Computed values

Within MACE-MPA-0 (machine-learned potential), Li$_{8}$RhO$_{6}$ (#185) is found to have a lowest optical phonon frequency at Γ (imaginary shown as negative) of 92.48 cm-1.